DFT results

## a-SiO2 (4.1 OH/nm²), reaction O-H* + SiPh(OMe)3 → O-SiPh(OMe)2* + MeOH (SiPh(OMe)3 = trimethoxy(phenyl)silane), in-plane cell area 1.45 nm², pressure of the gas 10 Pa
transition-state theory on rev-vdW-DF2//r²SCAN+rVV10 results
remark: this method missed its lab check on sticking probabilities; one patch of a glass that a learned potential made; the slab has a lower form
common logarithm of the net per-site reaction rate in s⁻¹ at 150 °C, competition from other reactions ignored: -5.1
common logarithm of the net per-site reaction rate in s⁻¹ at 250 °C, competition from other reactions ignored: -5.0
common logarithm of the net per-site reaction rate in s⁻¹ at 350 °C, competition from other reactions ignored: -5.0
common logarithm of the net per-site reaction rate in s⁻¹ at 450 °C, competition from other reactions ignored: -5.0

## F + Os system (two neutral atoms in free space), spin-polarized (unrestricted), lowest state found
scalar-relativistic r²SCAN results
⟨S²⟩ at 0.2 Å: 0.76
⟨S²⟩ at 0.25 Å: 0.76
⟨S²⟩ at 0.3 Å: 3.75
⟨S²⟩ at 0.35 Å: 3.75
⟨S²⟩ at 0.4 Å: 3.75
⟨S²⟩ at 0.45 Å: 3.76

## gaseous HCOF⁻, doublet, anion of: formyl fluoride
ωB97X-D3(BJ) results
remark: the ion is at best metastable
zero-point energy EZP: 0.474 eV

## TiSi2 (titanium disilicide) (space group Fddd, No. 70), P interstitial defect, a < b < c
r²SCAN + defect scattering theory results
remark: not checked against measurements; a host atom left its site as it relaxed
direction-averaged residual resistivity per atomic percent in the dilute limit: 11.0 μΩ cm per at.%
Δρ0,a/c in the dilute limit: 9.33 μΩ cm per at.%
Δρ0,b/c in the dilute limit: 12.3 μΩ cm per at.%
Δρ0,c per at.% in the dilute limit: 11.4 μΩ cm per at.%